Calculated properties

Calculations on Li on Bi's site in rhombohedral Bi2Se3 [R-3m] with r2SCAN+rVV10 yield a Q_Bader(Li), q = -2 of 0.90 e.

With r²SCAN, we obtain for the Li_Ge defect in hexagonal GeO₂ a Q_Bader(Li), q = -3 of 0.91 e.

Calculations on the Li_In defect in cubic Al₃InP₄ [P4̄3m, cubic] (atomically ordered alloy) with r²SCAN (remark: this charge state isn't settled) yield a Q_Bader(Li), q = 0 of 0.86 e.

With r²SCAN, we obtain for interstitial Li in Al8SbAs7 [F-43m] (an ordered alloy) a Q_Bader(Li), q = +1 of 0.86 e.